[DFT-r2SCAN] Np2Ti2O5S2 (I4/mmm, #139): electric field gradient Vzz at Ti = 2.50 ×10²¹ V/m², ηQ(Ti) = 0.03, magnitude of e²qQ/h at the Ti site = 14.9 MHz, highest Ti NQR frequency = 3.20 MHz, electric field gradient Vzz at S = 0.93 ×10²¹ V/m², ηQ(S) = 0.08
[r²SCAN+rVV10] RbAg2Br3 (Cmcm): electric field gradient Vzz at Rb = 2.79 ×10²¹ V/m², ηQ(Rb) = 0.32, magnitude of e²qQ/h at the Rb site = 9.01 MHz, highest Rb NQR frequency = 4.58 MHz, electric field gradient Vzz at Ag = -6.17 ×10²¹ V/m², ηQ(Ag) = 0.63
[DFT-r2SCAN] Sc3Cu4Ga4 (Immm, #71): electric field gradient Vzz at Cu = -2.47 ×10²¹ V/m², ηQ(Cu) = 0.05, magnitude of e²qQ/h at the Cu site = 13.1 MHz, highest Cu NQR frequency = 6.56 MHz
[DFT-r2SCAN] Ba2CdRuO6 (C2/m): electric field gradient Vzz at Ru = 0.37 ×10²¹ V/m², ηQ(Ru) = 0.52, magnitude of e²qQ/h at the Ru site = 4.11 MHz, highest Ru NQR frequency = 1.18 MHz
[DFT-r2SCAN] Sr4CuAgN2 (Amm2, #38): electric field gradient Vzz at Cu = -2.95 ×10²¹ V/m², ηQ(Cu) = 0.48, magnitude of e²qQ/h at the Cu site = 15.7 MHz, highest Cu NQR frequency = 8.14 MHz, electric field gradient Vzz at Ag = -6.27 ×10²¹ V/m², ηQ(Ag) = 0.75
[DFT-r2SCAN] Ca2Pd2Ga (Immm): electric field gradient Vzz at Ca = -2.35 ×10²¹ V/m², ηQ(Ca) = 0.58, magnitude of e²qQ/h at the Ca site = 2.32 MHz, highest Ca NQR frequency = 0.479 MHz, electric field gradient Vzz at Pd = -11.1 ×10²¹ V/m², ηQ(Pd) = 0.75
[DFT-r2SCAN] Ti3FeRu4 (P4/mmm): electric field gradient Vzz at Fe = -0.38 ×10²¹ V/m², ηQ(Fe) = 0.00
[DFT-r2SCAN] Y4ScSe4 (I4/m): electric field gradient Vzz at Y = -0.35 ×10²¹ V/m², ηQ(Y) = 0.91, electric field gradient Vzz at Sc = -0.68 ×10²¹ V/m², ηQ(Sc) = 0.25, magnitude of e²qQ/h at the Sc site = 3.62 MHz, highest Sc NQR frequency = 0.771 MHz
[DFT-r2SCAN] LaPdAlSi2 (I-4m2, #119): electric field gradient Vzz at La = 2.22 ×10²¹ V/m², ηQ(La) = 0.00, magnitude of e²qQ/h at the La site = 11.1 MHz, highest La NQR frequency = 2.37 MHz, electric field gradient Vzz at Pd = -2.61 ×10²¹ V/m², ηQ(Pd) = 0.00
[r²SCAN+rVV10] Ba2ZnSi2S7 (C2/c, #15): electric field gradient Vzz at Ba = 6.73 ×10²¹ V/m², ηQ(Ba) = 0.08, magnitude of e²qQ/h at the Ba site = 38.4 MHz, highest Ba NQR frequency = 19.2 MHz, electric field gradient Vzz at Zn = 2.56 ×10²¹ V/m², ηQ(Zn) = 0.50
[DFT-r2SCAN] La3Co3Ga (Cmcm, #63): electric field gradient Vzz at Ga = -5.93 ×10²¹ V/m², ηQ(Ga) = 0.78, magnitude of e²qQ/h at the Ga site = 24.5 MHz, highest Ga NQR frequency = 13.4 MHz
[r²SCAN+rVV10] K2UAsS5 (Cmc21): electric field gradient Vzz at As = -20.7 ×10²¹ V/m², ηQ(As) = 0.29, magnitude of e²qQ/h at the As site = 156 MHz, highest As NQR frequency = 79.0 MHz
[DFT-r2SCAN] La3AgIn2 (P-3m1, #164): electric field gradient Vzz at Ag = -0.29 ×10²¹ V/m², ηQ(Ag) = 0.00
[DFT-r2SCAN] Sc2MnRh5B2 (P4/mbm): electric field gradient Vzz at Sc = 1.91 ×10²¹ V/m², ηQ(Sc) = 0.78, magnitude of e²qQ/h at the Sc site = 10.2 MHz, highest Sc NQR frequency = 2.04 MHz, electric field gradient Vzz at Mn = -0.20 ×10²¹ V/m², ηQ(Mn) = 0.00
[r²SCAN+U] Cu2Fe3Sb(PO4)6 (P1, #1): electric field gradient Vzz at Sb = -3.33 ×10²¹ V/m², ηQ(Sb) = 0.41, magnitude of e²qQ/h at the Sb site = 43.7 MHz, highest Sb NQR frequency = 12.7 MHz
[DFT-r2SCAN] CsBe2PH2 (Cmcm, #63): electric field gradient Vzz at Cs = -4.68 ×10²¹ V/m², ηQ(Cs) = 0.90, magnitude of e²qQ/h at the Cs site = 0.388 MHz, highest Cs NQR frequency = 0.076 MHz, electric field gradient Vzz at Be = -0.27 ×10²¹ V/m², ηQ(Be) = 0.47